Simulation summary

Task: estimate the r2SCAN+rVV10 result for a NbRh$_{3}$ (100)/PtSe$_{2}$ (0001) junction.
Answer: ideal work of separation (W$_{sep}$) 2.05 J/m^2, shortest interatomic distance across the interface 2.36 Å and Φ(NbRh$_{3}$) − Φ(PtSe$_{2}$) -0.03 eV

Q: What does HSE06 give for the BeTe (110)/Si (110) heterojunction, lattice match 3 (remark: this method missed its lab check)?
A: The valence band offset of BeTe with respect to Si is -0.25 eV and the conduction band offset of BeTe with respect to Si is 1.00 eV.

Task: estimate the a dielectric-dependent hybrid+SOC result for the SrTiO$_{3}$–BaHf$_{0.25}$Ge$_{0.75}$O$_{3}$ heterointerface grown on NdGaO$_{3}$(001) (remark: this method failed a lab check: barrier for electrons).
Answer: conduction band offset of BaHf$_{0.25}$Ge$_{0.75}$O$_{3}$ with respect to SrTiO$_{3}$ 0.096 eV

Task: estimate the r2SCAN+rVV10 result for a film of Cu (111) on rhombohedral trifluoride-type AlF$_{3}$ (01$\bar{1}$2) (remark: this method failed a lab check: a work of adhesion's change between two substrates).
Answer: separation work 0.38 J/m^2, W$_{ad}$ (capped at 2γ_metal) 0.38 J/m^2 and equilibrium wetting angle θ$_{eq}$ 143 degrees

Q: What does r2SCAN with HSE06 band edges give for an In$_{3}$W gate on amorphous Al$_{2}$O$_{3}$ (remark: a learned potential made the glass; doubtful)?
A: The E$_{F}$ − E$_{v}$ at the interface is 4.328 eV.

Q: What does r2SCAN with HSE06 band edges give for 4H-SiC (0001) covered by LaPt$_{2}$ (remark: this method failed its lab check)?
A: The E$_{c}$ − E$_{F}$ at the interface is 1.84 eV and the E$_{F}$ − E$_{v}$ at the interface is 1.30 eV.

Task: estimate the r2SCAN+rVV10 result for P-6m2 WC(10-10) on Fd-3m Ge(100).
Answer: shortest interatomic distance across the interface 2.04 Å and interface dipole 1.02 eV

Task: estimate the dielectric-dependent PBE0 result for amorphous Nb0.9Ga0.1O2.4 on InGaAs2 (remark: a learned potential made the glass; this method failed its lab check).
Answer: computed forbidden gap width of the dielectric 5.408 eV

Task: estimate the r²SCAN result for ZnO (000$\bar{1}$) covered by YRh$_{5}$.
Answer: interface energy -0.25 J/m^2

Task: estimate the r2SCAN+rVV10 result for P42/mnm TaO2(110) on Pm-3m PbTiO3(100).
Answer: shortest interatomic distance across the interface 1.91 Å and interface dipole 0.54 eV

Q: What does r2SCAN+rVV10 give for Fm-3m PbSe(100) on Fm-3m HfO2(111)?
A: The ideal work of separation (W$_{sep}$) is 0.49 J/m^2, the shortest interatomic distance across the interface is 2.62 Å and the interface dipole is -0.60 eV.

Q: What does r2SCAN with HSE06 band edges give for Si (111) covered by AuCu$_{3}$ (remark: this method failed its lab check)?
A: The E$_{c}$ − E$_{F}$ at the interface is 0.80 eV and the E$_{F}$ − E$_{v}$ at the interface is 0.32 eV.

Task: estimate the HSE06+SOC result for In0.75Al0.25As0.875Sb0.125/In0.0625Al0.9375As0.4375Sb0.5625 on GaSb(110).
Answer: conduction band offset of In$_{0.0625}$Al$_{0.9375}$As$_{0.4375}$Sb$_{0.5625}$ with respect to In$_{0.75}$Al$_{0.25}$As$_{0.875}$Sb$_{0.125}$ 0.994 eV, valence band offset of In$_{0.75}$Al$_{0.25}$As$_{0.875}$Sb$_{0.125}$ with respect to In$_{0.0625}$Al$_{0.9375}$As$_{0.4375}$Sb$_{0.5625}$ -0.008 eV, computed E$_{g}$(In$_{0.75}$Al$_{0.25}$As$_{0.875}$Sb$_{0.125}$) 0.471 eV and computed E$_{g}$(In$_{0.0625}$Al$_{0.9375}$As$_{0.4375}$Sb$_{0.5625}$) 1.457 eV

Task: estimate the r2SCAN with hybrid band edges result for amorphous Hf0.8Al0.2O1.9 on SiGe3 (remark: a learned potential made the glass; this method failed its lab check).
Answer: conduction band offset (CBO, Hf$_{0.8}$Al$_{0.2}$O$_{1.9}$ minus SiGe$_{3}$) 2.418 eV and valence band offset (VBO, barrier for holes from SiGe$_{3}$ into Hf$_{0.8}$Al$_{0.2}$O$_{1.9}$) 3.154 eV

Experimentally, Cu on SiO2 (amorphous) has a Schottky barrier for electrons of 3.8 eV (film, relative to Al barrier taken as 3.2 eV, MOS C-V flatband voltage).
Task: estimate the r2SCAN+rVV10 with HSE06 band edges result for a film of Cu (111) on SiO$_{2}$ (0001) (quartz type).
Answer: E$_{c}$ − E$_{F}$ at the interface 2.49 eV

Q: What does r2SCAN+rVV10 give for Pbcn MgNb2O6(100) on P-3m1 Ba3MgNb2O9(0001)?
A: The ideal work of separation (W$_{sep}$) is 2.36 J/m^2, the shortest interatomic distance across the interface is 2.00 Å and the interface dipole is 0.69 eV.

Task: estimate the r2SCAN+rVV10 with HSE06 band edges result for the ZnTe (110)/GdAlO$_{3}$ (001) heterojunction (remark: 4f levels left out).
Answer: valence band offset of ZnTe with respect to GdAlO$_{3}$ 3.19 eV and conduction band offset of ZnTe with respect to GdAlO$_{3}$ -1.61 eV

Q: What does r²SCAN give for InAs (001) covered by Tb?
A: The interface energy is -2.96 J/m^2.

Q: What does r2SCAN+rVV10 with HSE06 band edges give for the CaAl$_{4}$O$_{7}$ (110)/Y$_{2}$Si$_{2}$O$_{7}$ (110) heterojunction?
A: The valence band offset of CaAl$_{4}$O$_{7}$ with respect to Y$_{2}$Si$_{2}$O$_{7}$ is 0.55 eV and the conduction band offset of CaAl$_{4}$O$_{7}$ with respect to Y$_{2}$Si$_{2}$O$_{7}$ is -0.19 eV.

Task: estimate the r²SCAN result for Sb solute in hcp Co at 600 K.
Answer: GB segregation free energy -0.263 eV, solute segregation energy at the strongest trapping site -0.516 eV and volume misfit of the solute atom 9.093 Å^3

Q: What does r2SCAN+rVV10 give for Pm-3m Fe4N(111) on R-3m KPrTe2(0001)?
A: The shortest interatomic distance across the interface is 2.93 Å and the interface dipole is 3.22 eV.

Q: What does r2SCAN+rVV10 with HSE06 band edges give for a film of Sn (100) on β-YF3-type YF$_{3}$ (010)?
A: The E$_{c}$ − E$_{F}$ at the interface is 3.77 eV.

Task: estimate the r²SCAN result for Si (111) covered by TiRe.
Answer: interface energy 0.28 J/m^2

Task: estimate the r2SCAN+rVV10 result for a TaGe$_{2}$ (0001)/BaAgSb (0001) junction.
Answer: shortest interatomic distance across the interface 3.14 Å and interface dipole 2.90 eV

Q: What does r2SCAN+rVV10 give for a NiSi$_{2}$ (111)/LuN (100) junction?
A: The shortest interatomic distance across the interface is 1.83 Å and the interface dipole is 1.95 eV.

Task: estimate the r²SCAN result for a crystalline Mo$_{3}$NbN$_{4}$ gate on amorphous Al$_{2}$O$_{3}$, interfacial oxygen 7 nm⁻² (remark: a learned potential made the glass).
Answer: vacuum work function of the electrode cleaved from the insulator 4.860 eV

Q: What does r2SCAN+rVV10 with HSE06 band edges give for the AlP (100)/Sr$_{2}$Si (001) heterojunction?
A: The valence band offset of AlP with respect to Sr$_{2}$Si is -1.33 eV and the conduction band offset of AlP with respect to Sr$_{2}$Si is 0.15 eV.

Task: estimate the r²SCAN result for MoIr3 on Si(111).
Answer: interface energy -0.35 J/m^2

Task: estimate the r2SCAN+rVV10 result for F-43m GaN(110) on Ibam Ba2ZnAs2(010).
Answer: ideal work of separation (W$_{sep}$) 0.98 J/m^2, shortest interatomic distance across the interface 2.37 Å and interface dipole 1.82 eV

Task: estimate the r2SCAN+rVV10 with dielectric-dependent hybrid r2SCAN band edges result for the InGaSb$_{2}$ (100) [zincblende (110)]/GaSb (110) heterojunction (remark: not checked against measurements).
Answer: valence band offset of InGaSb$_{2}$ with respect to GaSb 0.12 eV and conduction band offset of InGaSb$_{2}$ with respect to GaSb -0.40 eV

Task: estimate the HSE06 result for scandium substituted for gallium or indium at the interface between In$_{0.25}$Ga$_{0.75}$N and the GaN(0001) substrate (2.85×10¹⁴/cm²) (remark: a nearly equal site gives another shift).
Answer: relative energy (Ga site in bulk-like GaN vs. main interface site) 0.09 eV, energy change on moving the impurity from the main interface site to the Ga site in the first atomic layer of GaN -0.01 eV, substitutional impurity energy on the indium site in the second atomic plane of In$_{0.25}$Ga$_{0.75}$N, referenced to the principal interface site 0.00 eV and relative energy (In site in bulk-like In$_{0.25}$Ga$_{0.75}$N vs. main interface site) 0.02 eV

Task: estimate the HSE06+SOC result for the In$_{0.625}$Al$_{0.375}$As$_{0.875}$Sb$_{0.125}$–Al$_{0.5}$Ga$_{0.5}$As$_{0.5}$Sb$_{0.5}$ heterointerface grown on InAs(001).
Answer: conduction band offset of Al$_{0.5}$Ga$_{0.5}$As$_{0.5}$Sb$_{0.5}$ with respect to In$_{0.625}$Al$_{0.375}$As$_{0.875}$Sb$_{0.125}$ 0.583 eV, valence band offset of In$_{0.625}$Al$_{0.375}$As$_{0.875}$Sb$_{0.125}$ with respect to Al$_{0.5}$Ga$_{0.5}$As$_{0.5}$Sb$_{0.5}$ -0.220 eV, computed E$_{g}$(In$_{0.625}$Al$_{0.375}$As$_{0.875}$Sb$_{0.125}$) 0.715 eV and computed E$_{g}$(Al$_{0.5}$Ga$_{0.5}$As$_{0.5}$Sb$_{0.5}$) 1.079 eV